Calculated properties

Formula	Space group	Case	Functional	Remark	Result	observed
ordered Ge₀.₈₇₅Si₀.₁₂₅	P3m1	-	r²SCAN	-	E_f 0.0 eV/atom	-
1T-SnSe₂	-	-	HSE	-	theoretical bandgap 1.0 eV	band gap = 1.0 eV (CdI2 type (C6), indirect)
Cs2NaCl3	P-3m1	-	GGA-PBE	-	volume per atom 37 Å³ per atom	-
La₂MgO₄	I4/mmm	+1.6% equibiaxial strain in (001)	HSE06@PBE	-	theoretical lowest direct band-gap energy E_dir 4.490 eV	-
AlGa₂P₂As	P3m1	-	GGA-PBE	-	minimum optical phonon frequency ω_min at the Γ point (imaginary modes negative) 65.49 cm^-1	-
GaBP₂	P4̄m2	-	RPBE+D3	-	volume per atom 16 Å³ per atom	-
ZrCl₄	P2/c	-	PBE+D2	doubtful	orientationally averaged effective hole mass (harmonic average) 1.984 m_e	-
SnZrS₂Se₂	-	two-dimensional structure, strained +1% along both in-plane axes	r²SCAN	-	E_vac − E_VBM 6.6 eV	-
CdBeNCl	P3m1	external pressure of 20 GPa	HSE06@PBE	-	theoretical bandgap 1.7 eV	-
NbCrO₄	Cmmm	alternating spin-up and spin-down (110) planes	GGA-PBE	-	ρ 5.259 g/cm^3; mean distance to the closest neighbouring atom 1.994 Å	-
α-PbCsBr₃	-	[001]–[110] shear strain: +1.5%	GGA-PBE	-	theoretical lowest direct band-gap energy E_dir 1.767 eV	-
Cd3Ga2O6	R3m	-	LAK	doubtful: it includes the strain energy of another functional's geometry	E_f -1.6 eV/atom	-
KLiTa2O6	R3	-	SevenNet-l3i5 (machine-learned potential)	without LO-TO splitting	highest Γ-point phonon frequency 921 cm^-1	-
beta-In₂Se₃	R3̄m	+1.5% equibiaxial strain in (0001)	PBE+D3(BJ)	-	strain energy per atom 3.464 meV per atom; direction-averaged in-plane stress σip (positive for tension) 1.571 GPa	-
10H-SiC	P3m1	uniaxial [11̄00] strain of +1.2%	GGA-PBE	-	strain energy per atom 2.115 meV per atom; longitudinal stress in uniaxial tension (+) or compression (−) 5.434 GPa	-
ordered Ge₀.₄Si₀.₆	Cm	-2% equibiaxial strain in (010)	GFN1-xTB (tight binding)	-	volume per atom 22 Å³ per atom	-